Calculated properties

r²SCAN+rVV10, at 0 K, by one route predicts that GaCr3O8H4 (R3m) has a P_sp of 33.5 μC/cm². r²SCAN+rVV10, at 0 K, by one route gives Ti2Pb3O7 (Imm2) a P_sp of 77.8 μC/cm². r²SCAN, at 0 K, by one route gives NbScZn2O6 (R3) a P_sp of 69.7 μC/cm². r²SCAN+rVV10, at 0 K, by one route gives SnScCsSe4 (Pm) a P_sp of 6.5 μC/cm². r²SCAN+rVV10, at 0 K, by one route gives K5Ti3O6F5 (P21) a P_sp of 21.7 μC/cm². r²SCAN+rVV10, at 0 K, by one route predicts that KNa2Nb3O9 (P3c1) has a P_sp of 48.8 μC/cm². r²SCAN+rVV10, at 0 K, by one route predicts that δ-aluminum oxyhydroxide (Pmn2_1) has a P_sp of 32.0 μC/cm². r²SCAN+D4, at 0 K, by one route predicts that tungsten oxytetrabromide (I4) has a P_sp of 20.5 μC/cm². r²SCAN, at 0 K, by one route predicts that Nb2LaCsO7 (Pmc2_1) has a P_sp of 13.1 μC/cm². r²SCAN+rVV10, at 0 K, by one route predicts that K2TiTe2Se (Cmc21) has a P_sp of 9.0 μC/cm². r²SCAN+rVV10, at 0 K, by one route gives Li3Cs2Br5 (C2/m) a P_sp of 0.0 μC/cm². r²SCAN, at 0 K, by one route predicts that sodium hexafluoroyttrate (R3) has a P_sp of 28.4 μC/cm².